DFT results

calcium–ruthenium neutral-atom pair in isolation, lowest-energy electronic solution found, classical scattering integral over the repulsive part of the pair potential, energy as ECM / scalar-relativistic r2SCAN (remark: not checked against measurements) / elastic momentum-transfer cross section Qm at 100 eV: 3.73 Å² / elastic momentum-transfer cross section Qm at 300 eV: 2.38 Å² / elastic momentum-transfer cross section Qm at 1000 eV: 1.32 Å² / elastic momentum-transfer cross section Qm at 3000 eV: 0.655 Å²
iodine–barium neutral-atom pair in isolation, lowest-energy electronic solution found, classical scattering integral over the repulsive part of the pair potential, energy as ECM / scalar-relativistic MP2 (remark: not checked against measurements; less sure, as one determinant describes the pair poorly) / elastic momentum-transfer cross section Qm at 1000 eV: 2.21 Å² / elastic momentum-transfer cross section Qm at 3000 eV: 1.16 Å²
silicon–hafnium neutral-atom pair in isolation, lowest-energy electronic solution found, classical scattering integral over the repulsive part of the pair potential, energy as ECM / scalar-relativistic LDA (remark: not checked against measurements) / elastic momentum-transfer cross section Qm at 100 eV: 3.88 Å² / elastic momentum-transfer cross section Qm at 300 eV: 2.38 Å² / elastic momentum-transfer cross section Qm at 1000 eV: 1.22 Å² / elastic momentum-transfer cross section Qm at 3000 eV: 0.623 Å²
germanium–gold neutral-atom pair in isolation, lowest-energy electronic solution found, classical scattering integral over the repulsive part of the pair potential, energy as ECM / scalar-relativistic ωB97M-V (remark: not checked against measurements) / elastic momentum-transfer cross section Qm at 100 eV: 4.75 Å² / elastic momentum-transfer cross section Qm at 300 eV: 3.12 Å² / elastic momentum-transfer cross section Qm at 1000 eV: 1.76 Å² / elastic momentum-transfer cross section Qm at 3000 eV: 0.978 Å²
an isolated pair of neutral Ti and Br atoms, lowest electronic state found, classical scattering by the repulsive part of the potential, by centre-of-mass energy / scalar-relativistic r2SCAN (remark: not checked against measurements) / elastic momentum-transfer cross section Qm at 100 eV: 4.03 Å² / elastic momentum-transfer cross section Qm at 300 eV: 2.43 Å² / elastic momentum-transfer cross section Qm at 1000 eV: 1.21 Å² / elastic momentum-transfer cross section Qm at 3000 eV: 0.595 Å²
molybdenum–lutetium neutral-atom pair in isolation, lowest-energy electronic solution found, classical scattering integral over the repulsive part of the pair potential, energy as ECM / scalar-relativistic CCSD(T) (remark: not checked against measurements; less sure, as one determinant describes the pair poorly) / elastic momentum-transfer cross section Qm at 100 eV: 4.70 Å² / elastic momentum-transfer cross section Qm at 300 eV: 3.13 Å² / elastic momentum-transfer cross section Qm at 1000 eV: 1.85 Å² / elastic momentum-transfer cross section Qm at 3000 eV: 1.04 Å²
an isolated pair of neutral B and Nb atoms, lowest electronic state found, classical scattering by the repulsive part of the potential, by centre-of-mass energy / scalar-relativistic ωB97M-V (remark: not checked against measurements) / elastic momentum-transfer cross section Qm at 100 eV: 2.35 Å² / elastic momentum-transfer cross section Qm at 300 eV: 1.34 Å² / elastic momentum-transfer cross section Qm at 1000 eV: 0.605 Å² / elastic momentum-transfer cross section Qm at 3000 eV: 0.256 Å²
hydrogen–chlorine neutral-atom pair in isolation, lowest-energy electronic solution found, classical scattering integral over the repulsive part of the pair potential, energy as ECM / scalar-relativistic Hartree-Fock (remark: not checked against measurements) / elastic momentum-transfer cross section Qm at 100 eV: 0.742 Å² / elastic momentum-transfer cross section Qm at 300 eV: 0.301 Å² / elastic momentum-transfer cross section Qm at 1000 eV: 0.0837 Å² / elastic momentum-transfer cross section Qm at 3000 eV: 0.0217 Å²
magnesium–krypton neutral-atom pair in isolation, lowest-energy electronic solution found, classical scattering integral over the repulsive part of the pair potential, energy as ECM / scalar-relativistic Hartree-Fock (remark: not checked against measurements) / elastic momentum-transfer cross section Qm at 100 eV: 3.65 Å² / elastic momentum-transfer cross section Qm at 300 eV: 1.96 Å² / elastic momentum-transfer cross section Qm at 1000 eV: 0.961 Å² / elastic momentum-transfer cross section Qm at 3000 eV: 0.434 Å²
an isolated pair of neutral Tc and Au atoms, lowest electronic state found, classical scattering by the repulsive part of the potential, by centre-of-mass energy / scalar-relativistic ωB97M-V (remark: not checked against measurements) / elastic momentum-transfer cross section Qm at 100 eV: 5.18 Å² / elastic momentum-transfer cross section Qm at 300 eV: 3.42 Å² / elastic momentum-transfer cross section Qm at 1000 eV: 2.03 Å² / elastic momentum-transfer cross section Qm at 3000 eV: 1.14 Å²
scandium–indium neutral-atom pair in isolation, lowest-energy electronic solution found, classical scattering integral over the repulsive part of the pair potential, energy as ECM / scalar-relativistic r2SCAN (remark: not checked against measurements) / elastic momentum-transfer cross section Qm at 100 eV: 4.50 Å² / elastic momentum-transfer cross section Qm at 300 eV: 2.67 Å² / elastic momentum-transfer cross section Qm at 1000 eV: 1.41 Å² / elastic momentum-transfer cross section Qm at 3000 eV: 0.713 Å²
nitrogen–platinum neutral-atom pair in isolation, lowest-energy electronic solution found, classical scattering integral over the repulsive part of the pair potential, energy as ECM / scalar-relativistic LDA (remark: not checked against measurements) / elastic momentum-transfer cross section Qm at 100 eV: 2.66 Å² / elastic momentum-transfer cross section Qm at 300 eV: 1.69 Å² / elastic momentum-transfer cross section Qm at 1000 eV: 0.892 Å² / elastic momentum-transfer cross section Qm at 3000 eV: 0.427 Å²
lanthanum–hafnium neutral-atom pair in isolation, lowest-energy electronic solution found, classical scattering integral over the repulsive part of the pair potential, energy as ECM / scalar-relativistic PBE0 (remark: not checked against measurements) / elastic momentum-transfer cross section Qm at 100 eV: 5.63 Å² / elastic momentum-transfer cross section Qm at 300 eV: 3.68 Å² / elastic momentum-transfer cross section Qm at 1000 eV: 2.12 Å² / elastic momentum-transfer cross section Qm at 3000 eV: 1.20 Å²
an isolated pair of neutral Cl and La atoms, lowest electronic state found, classical scattering by the repulsive part of the potential, by centre-of-mass energy / scalar-relativistic LDA (remark: not checked against measurements) / elastic momentum-transfer cross section Qm at 100 eV: 4.65 Å² / elastic momentum-transfer cross section Qm at 300 eV: 2.80 Å² / elastic momentum-transfer cross section Qm at 1000 eV: 1.38 Å² / elastic momentum-transfer cross section Qm at 3000 eV: 0.676 Å²
tungsten–thallium neutral-atom pair in isolation, lowest-energy electronic solution found, classical scattering integral over the repulsive part of the pair potential, energy as ECM / scalar-relativistic Hartree-Fock (remark: not checked against measurements) / elastic momentum-transfer cross section Qm at 100 eV: 6.05 Å² / elastic momentum-transfer cross section Qm at 300 eV: 3.88 Å² / elastic momentum-transfer cross section Qm at 1000 eV: 2.28 Å² / elastic momentum-transfer cross section Qm at 3000 eV: 1.33 Å²
an isolated pair of neutral S and Rh atoms, lowest electronic state found, classical scattering by the repulsive part of the potential, by centre-of-mass energy / scalar-relativistic Hartree-Fock (remark: not checked against measurements) / elastic momentum-transfer cross section Qm at 100 eV: 3.66 Å² / elastic momentum-transfer cross section Qm at 300 eV: 2.33 Å² / elastic momentum-transfer cross section Qm at 1000 eV: 1.22 Å² / elastic momentum-transfer cross section Qm at 3000 eV: 0.589 Å²
beryllium–neon neutral-atom pair in isolation, lowest-energy electronic solution found, classical scattering integral over the repulsive part of the pair potential, energy as ECM / scalar-relativistic ωB97M-V (remark: not checked against measurements) / elastic momentum-transfer cross section Qm at 100 eV: 1.24 Å² / elastic momentum-transfer cross section Qm at 300 eV: 0.607 Å² / elastic momentum-transfer cross section Qm at 1000 eV: 0.199 Å² / elastic momentum-transfer cross section Qm at 3000 eV: 0.0628 Å²
zinc–rhenium neutral-atom pair in isolation, lowest-energy electronic solution found, classical scattering integral over the repulsive part of the pair potential, energy as ECM / scalar-relativistic MP2 (remark: not checked against measurements; less sure, as one determinant describes the pair poorly) / elastic momentum-transfer cross section Qm at 100 eV: 4.43 Å²
hydrogen–gallium neutral-atom pair in isolation, lowest-energy electronic solution found, classical scattering integral over the repulsive part of the pair potential, energy as ECM / scalar-relativistic r2SCAN (remark: not checked against measurements) / elastic momentum-transfer cross section Qm at 100 eV: 0.805 Å² / elastic momentum-transfer cross section Qm at 300 eV: 0.358 Å² / elastic momentum-transfer cross section Qm at 1000 eV: 0.130 Å² / elastic momentum-transfer cross section Qm at 3000 eV: 0.0403 Å²
an isolated pair of neutral K and Ru atoms, lowest electronic state found, classical scattering by the repulsive part of the potential, by centre-of-mass energy / scalar-relativistic r2SCAN (remark: not checked against measurements) / elastic momentum-transfer cross section Qm at 100 eV: 3.86 Å² / elastic momentum-transfer cross section Qm at 300 eV: 2.40 Å² / elastic momentum-transfer cross section Qm at 1000 eV: 1.30 Å² / elastic momentum-transfer cross section Qm at 3000 eV: 0.638 Å²
sulfur–technetium neutral-atom pair in isolation, lowest-energy electronic solution found, classical scattering integral over the repulsive part of the pair potential, energy as ECM / scalar-relativistic CCSD(T) (remark: not checked against measurements) / elastic momentum-transfer cross section Qm at 100 eV: 3.75 Å² / elastic momentum-transfer cross section Qm at 300 eV: 2.34 Å² / elastic momentum-transfer cross section Qm at 1000 eV: 1.19 Å² / elastic momentum-transfer cross section Qm at 3000 eV: 0.575 Å²
an isolated pair of neutral H and Nb atoms, lowest electronic state found, classical scattering by the repulsive part of the potential, by centre-of-mass energy / scalar-relativistic r2SCAN (remark: not checked against measurements) / elastic momentum-transfer cross section Qm at 100 eV: 1.10 Å² / elastic momentum-transfer cross section Qm at 300 eV: 0.507 Å² / elastic momentum-transfer cross section Qm at 1000 eV: 0.168 Å² / elastic momentum-transfer cross section Qm at 3000 eV: 0.0531 Å²
manganese–germanium neutral-atom pair in isolation, lowest-energy electronic solution found, classical scattering integral over the repulsive part of the pair potential, energy as ECM / scalar-relativistic PBE0 (remark: not checked against measurements) / elastic momentum-transfer cross section Qm at 100 eV: 3.67 Å² / elastic momentum-transfer cross section Qm at 300 eV: 2.24 Å² / elastic momentum-transfer cross section Qm at 1000 eV: 1.15 Å² / elastic momentum-transfer cross section Qm at 3000 eV: 0.587 Å²
technetium–lutetium neutral-atom pair in isolation, lowest-energy electronic solution found, classical scattering integral over the repulsive part of the pair potential, energy as ECM / scalar-relativistic CCSD(T) (remark: not checked against measurements; less sure, as one determinant describes the pair poorly) / elastic momentum-transfer cross section Qm at 100 eV: 4.60 Å² / elastic momentum-transfer cross section Qm at 300 eV: 3.11 Å² / elastic momentum-transfer cross section Qm at 1000 eV: 1.86 Å² / elastic momentum-transfer cross section Qm at 3000 eV: 1.05 Å²
bromine–molybdenum neutral-atom pair in isolation, lowest-energy electronic solution found, classical scattering integral over the repulsive part of the pair potential, energy as ECM / scalar-relativistic PBE0 (remark: not checked against measurements) / elastic momentum-transfer cross section Qm at 100 eV: 4.73 Å² / elastic momentum-transfer cross section Qm at 300 eV: 2.96 Å² / elastic momentum-transfer cross section Qm at 1000 eV: 1.57 Å² / elastic momentum-transfer cross section Qm at 3000 eV: 0.828 Å²
hydrogen–oxygen neutral-atom pair in isolation, lowest-energy electronic solution found, classical scattering integral over the repulsive part of the pair potential, energy as ECM / scalar-relativistic PBE0 (remark: not checked against measurements) / elastic momentum-transfer cross section Qm at 100 eV: 0.374 Å² / elastic momentum-transfer cross section Qm at 300 eV: 0.151 Å² / elastic momentum-transfer cross section Qm at 1000 eV: 0.0381 Å²
indium–rhenium neutral-atom pair in isolation, lowest-energy electronic solution found, classical scattering integral over the repulsive part of the pair potential, energy as ECM / scalar-relativistic r2SCAN (remark: not checked against measurements) / elastic momentum-transfer cross section Qm at 100 eV: 5.54 Å² / elastic momentum-transfer cross section Qm at 300 eV: 3.57 Å² / elastic momentum-transfer cross section Qm at 1000 eV: 2.06 Å² / elastic momentum-transfer cross section Qm at 3000 eV: 1.17 Å²
oxygen–rubidium neutral-atom pair in isolation, lowest-energy electronic solution found, classical scattering integral over the repulsive part of the pair potential, energy as ECM / scalar-relativistic ωB97M-V (remark: not checked against measurements) / elastic momentum-transfer cross section Qm at 100 eV: 2.63 Å² / elastic momentum-transfer cross section Qm at 300 eV: 1.59 Å² / elastic momentum-transfer cross section Qm at 1000 eV: 0.757 Å² / elastic momentum-transfer cross section Qm at 3000 eV: 0.335 Å²
isolated neutral N–N diatomic system, lowest-energy electronic solution found, classical scattering integral over the repulsive part of the pair potential, energy as ECM / scalar-relativistic MP2 (remark: not checked against measurements) / elastic momentum-transfer cross section Qm at 100 eV: 1.11 Å² / elastic momentum-transfer cross section Qm at 300 eV: 0.630 Å²
nickel–rubidium neutral-atom pair in isolation, lowest-energy electronic solution found, classical scattering integral over the repulsive part of the pair potential, energy as ECM / scalar-relativistic PBE0 (remark: not checked against measurements) / elastic momentum-transfer cross section Qm at 100 eV: 3.69 Å² / elastic momentum-transfer cross section Qm at 300 eV: 2.35 Å² / elastic momentum-transfer cross section Qm at 1000 eV: 1.34 Å² / elastic momentum-transfer cross section Qm at 3000 eV: 0.691 Å²
scandium–gallium neutral-atom pair in isolation, lowest-energy electronic solution found, classical scattering integral over the repulsive part of the pair potential, energy as ECM / scalar-relativistic CCSD(T) (remark: not checked against measurements) / elastic momentum-transfer cross section Qm at 100 eV: 3.67 Å² / elastic momentum-transfer cross section Qm at 300 eV: 2.13 Å² / elastic momentum-transfer cross section Qm at 1000 eV: 1.07 Å² / elastic momentum-transfer cross section Qm at 3000 eV: 0.545 Å²
hafnium–gold neutral-atom pair in isolation, lowest-energy electronic solution found, classical scattering integral over the repulsive part of the pair potential, energy as ECM / scalar-relativistic ωB97M-V (remark: not checked against measurements) / elastic momentum-transfer cross section Qm at 100 eV: 5.40 Å² / elastic momentum-transfer cross section Qm at 300 eV: 3.62 Å² / elastic momentum-transfer cross section Qm at 1000 eV: 2.18 Å² / elastic momentum-transfer cross section Qm at 3000 eV: 1.29 Å²